Simulation summary

PBEsol ΔSCF on r2SCAN+rVV10 geometries predicts that a Hf atom (in C13H17HfO; bonded to O and 10 C, and to O of the surface) of the adsorbed product of the step O-H* + Hf(MeCp)2Me(OMe) → O-Hf(MeCp)2(OMe)* + CH4 on hydroxylated monoclinic HfO2(-111), with 2.3 terminal OH and 2.3 bridging OH per nm² (coverage 0.76 per nm²) (remark: not checked against measurements; the product may have lower forms; less sure for a transition metal in a compound) has a core-level Hf 4f7/2 binding-energy shift (relative to Hf bonded to O and 11 C in gaseous Hf(MeCp)2Me(OMe)) of 0.50 eV.